Crystal; System; Functional; Remark; Ga 2p XPS binding energy shift vs. the mean over Ga atoms in the defect-free film [eV]
amorphous InGaZnO4; "Ga atom (neighbours O at 1.83, 1.83, 1.84 and 1.89 Å; nearest metal Zn at 2.94 Å; 2.18 Å from the defect) at an O vacancy (charge +2; the missing O was bonded to 3 In and 1 Ga; nearest metals Ga at 2.2 Å, In at 2.2 Å, In at 2.3 Å, In at 2.6 Å and Ga at 3.4 Å)"; r²SCAN ΔSCF; "not checked against measurements; a learned potential made the glass; without the cell's charged background, about 0.2 eV higher per unit of positive charge"; 0.85